formula	system	functional	remark	frequency factor at 300 °C [s⁻¹]
out-diffusion of phosphorus at the Al-terminated (001) surface of θ-CuAl2	1.4 P atoms/nm², from its most stable site 2.15 to 4.3 Å deep to that on the surface	rev-vdW-DF2	not checked against measurements; a whole plane shifted sideways, so it may depend on the slab's size; metastable, as a structure with a displaced host atom lies lower; only for the fall into a nearer minimum, so the whole way out may be far slower; the saddle leads to a state with a displaced host atom	4.3e+12
O out-diffusion at the Si-terminated tetragonal WSi2(112) surface	most weakly bound atom of a 4.8 atoms/nm² O adlayer (4 per cell), the rest remaining adsorbed, from its most stable site at a depth of 2.15–4.3 Å to its most stable subsurface site within 2.15 Å of the surface	rev-vdW-DF2	not checked against measurements; a lower route may have been missed	8.7e+12